Q: What does MS1 give for LaSiO (space group #166)?
A: The hole conductivity effective mass (directional harmonic mean) is 1.432 mₑ and the median of the optical transition energies is 3.900 eV.

Task: estimate the LAK result for Sn5S2SeTe2 (space group #107).
Answer: hole conductivity effective mass (directional harmonic mean) 0.382 mₑ and median of the optical transition energies 1.982 eV

Task: estimate the HSE06 result for Na3TaSe4 (space group I-42m) (remark: doubtful: two programs disagree under PBEsol).
Answer: hole conductivity effective mass (directional harmonic mean) 2.619 mₑ

Task: estimate the SCAN result for LiAlSe2 (lithium aluminum diselenide) (space group #122) (uniaxial [100] strain of -2.4%, laterally clamped).
Answer: hole conductivity effective mass (directional harmonic mean) 0.600 mₑ